{"formula": "single gold adatom on copper (100) subjected to 1.5% in-plane biaxial compression", "xc": "GGA-PBEsol", "remark": "not checked against measurements", "hopping barrier along the easiest diffusion direction [eV]": 0.581, "surface exchange barrier [eV]": 1.088}
{"formula": "a single P adatom on bare InAs(110)", "xc": "rev-vdW-DF2", "remark": "the same calculation in r2SCAN+rVV10 missed its lab check on barriers; the adatom is metastable, as it's lower once it enters or rearranges the surface; it may sink or react before it hops; probably depends on the cell's size", "hopping barrier along the easiest diffusion direction [eV]": 0.462}
{"formula": "H/Mo(211) (single adatom)", "xc": "RPBE", "remark": "the same calculation in r2SCAN+rVV10 missed its lab check on barriers", "hopping barrier along the easiest diffusion direction [eV]": 0.383, "adatom migration barrier for hopping in the second most favorable direction [eV]": 0.481}
{"formula": "Mn/Rh(100) (single adatom)", "xc": "r2SCAN+rVV10", "remark": "this method missed its lab check on barriers", "hopping barrier along the easiest diffusion direction [eV]": 0.641}
{"formula": "Cr/Ag(111) (single adatom)", "xc": "GGA-PBEsol", "remark": "the same calculation in r2SCAN+rVV10 missed its lab check on barriers", "hopping barrier along the easiest diffusion direction [eV]": 0.046}
{"formula": "Ni/Ta(100) (single adatom)", "xc": "r2SCAN+rVV10", "remark": "this method missed its lab check on barriers", "hopping barrier along the easiest diffusion direction [eV]": 1.331, "surface exchange barrier [eV]": 1.843}
{"formula": "Cr/Al(110) (single adatom)", "xc": "RPBE", "remark": "the same calculation in r2SCAN+rVV10 missed its lab check on barriers; the adatom is metastable, as it's lower once it enters or rearranges the surface", "hopping barrier along the easiest diffusion direction [eV]": 0.465, "adatom migration barrier for hopping in the second most favorable direction [eV]": 1.160, "surface exchange barrier [eV]": 0.268}